At the r2SCAN+rVV10 level, CsMnUS4 [P21/m] shows a manganese site moment of 3.56 μ_B and a uranium site moment of 1.87 μ_B. According to r2SCAN+U, Na2Fe(SO4)F3 [P21/m] has a modulus of rigidity (G) of 24.2 GPa, a modulus of elasticity in tension of 59.0 GPa, a Poisson coefficient of 0.22, a ρ of 3.12 g cm⁻³, a B of 31.2 GPa and an A_U of 1.4. According to r²SCAN, Y2Ru3Al [R-3m] has a second-order elastic constant C11 of 227 GPa, a second-order elastic constant C12 of 123 GPa, a second-order elastic constant C13 of 95.7 GPa, a second-order elastic constant C33 of 202 GPa, a second-order elastic constant C44 of 31.8 GPa and a second-order elastic constant C14 of 9.3 GPa. At the r²SCAN level, ScRuGa5 [P4/mmm] shows an average interband contribution to Im(ε) in the 800–2500 nm range of 31. According to r²SCAN, YScRh [Pnma] has a heat of formation of -0.72 eV per atom. According to r2SCAN+rVV10, Ni3PdSe8 [C2/m] has a (ρλ)_max (worst transport axis) of 30.9 ×10⁻¹⁶ Ω m². At the r2SCAN+rVV10 level, Rb3ThPu2Te6 [C2/m] shows a ⟨V_Bader⟩(Rb) of 30.0 Å³, a ⟨V_Bader⟩(Th) of 24.4 Å³, a ⟨V_Bader⟩(Pu) of 24.7 Å³ and a ⟨V_Bader⟩(Te) of 50.8 Å³. According to r2SCAN+rVV10, Ba2CeGaS5 [Cmc21] has an avg. Bader charge (Ba) of 1.49 e, an avg. Bader charge (Ce) of 1.86 e, an avg. Bader charge (Ga) of 1.23 e and an avg. Bader charge (S) of -1.22 e. At the r²SCAN level, BaSO4 [Pnma] shows a r2SCAN gap without SOC of 7.01 eV. According to r2SCAN+rVV10, Ba4ZnGa [P4/mmm] has a zinc site moment of -0.06 μ_B and a gallium site moment of 0.08 μ_B. At the r2SCAN+U shifted to the HSE06 gap level, Mn2O(PO4) [P-1] shows a long-wavelength refractive index of 1.98, an electronic part of the relative permittivity (ε_el) of 3.92, a refractive index at 589 nm of 2.29, a long-wavelength birefringence of 0.204, a birefringence value (Δn) at λ = 589 nm of 0.838 and a direct absorption onset at α = 1 μm⁻¹ of 1.84 eV. According to r²SCAN, V3Co3Pt2 [Pmmm] has a reflectance dip wavelength of 690 nm and a dip reflectance of 59 %. According to r²SCAN, CaIr4In2Sn4 [I-42m] has a plasma energy of 0.37 eV, a Fermi velocity v_F (rms) of 1.60 ×10⁵ m/s, a ρλ of 666 ×10⁻¹⁶ Ω m², a minimum unscreened plasma frequency of 0.34 eV, a plasma frequency along the direction where it is highest of 0.40 eV and a product of bulk resistivity and mean free path (ρ_0λ) along the optimal axis of 494 ×10⁻¹⁶ Ω m². At the r2SCAN+rVV10 level, C4H6O7Sr [P21] shows an avg. Bader charge (Sr) of 1.70 e, an avg. Bader charge (H) of 0.44 e, an avg. Bader charge (C) of 1.13 e and an avg. Bader charge (O) of -1.27 e. According to r2SCAN+U, LiTiO2 [P-1] has a ⟨V_Bader⟩(Li) of 3.1 Å³, a ⟨V_Bader⟩(Ti) of 7.9 Å³ and a ⟨V_Bader⟩(O) of 13.5 Å³. According to r²SCAN, Sc2Ni2Sn [Immm] has an absorption cross section per particle volume (C_abs/V) for a small sphere immersed in water, 400 to 700 nm of 16 μm²/μm³ and an absorption cross section per particle volume (C_abs/V) for a small sphere immersed in water, 700 to 1350 nm of 6.2 μm²/μm³.